DFT results

PBE predicts that LaYO3 (P3m1) has an atomic volume of 15.3 Å^3/atom. MACE-MPA-0 (machine-learned potential) gives orthorhombic Ti2NBr (Pmm2) (-0.75% biaxial strain in the (001) plane) an atomic volume of 14.2 Å^3/atom.